- cubic LuIn3 (space group Pm-3m): optB86b-vdW (remark: doubtful) average Fermi velocity 7.470 10⁵ m/s
- trigonal Al3NP2 (space group P3m1): HSE06 calculated energy gap 0.8 eV
- B2 YAu: RPBE electronic DOS in a window of about ±0.2 eV centered on the Fermi energy 0.603 states/eV per atom, average Fermi velocity 5.996 10⁵ m/s, direction-averaged ωp 5.123 eV, directionally averaged resistivity–mean free path product 12.75 10⁻¹⁶ Ω m²
- hexagonal palladium(II) selenide (space group P63/mmc): r²SCAN electronic DOS in a window of about ±0.2 eV centered on the Fermi energy 0.478 states/eV per atom, average Fermi velocity 5.068 10⁵ m/s
- bct tin (space group I4/mmm): PBEsol electronic DOS in a window of about ±0.2 eV centered on the Fermi energy 0.518 states/eV per atom, average Fermi velocity 15.53 10⁵ m/s, c11 66.39 GPa, c12 50.04 GPa, c13 53.89 GPa, c33 49.52 GPa
- 4H-silver, -3% equibiaxial strain in (0001): SCC-DFTB (tight binding) electronic DOS in a window of about ±0.2 eV centered on the Fermi energy 0.325 states/eV per atom, average Fermi velocity 12.01 10⁵ m/s, energy difference ΔE with respect to the unstrained lattice 18.82 meV atom⁻¹, direction-averaged in-plane stress σip (positive for tension) -5.595 GPa
- fcc lanthanum trihydride: LDA volume 10 A^3/atom
- Si2CSn (space group Fmm2): rev-vdW-DF2 G_VRH 55.73 GPa, polycrystalline Young's modulus (Hill) 138.6 GPa, polycrystalline Poisson's ratio ν (Hill average) 0.243, polycrystalline longitudinal sound velocity 6.367 km s⁻¹, transverse sound velocity vt of the polycrystalline aggregate 3.709 km s⁻¹, elastic-constant Debye temperature TD 457.8 K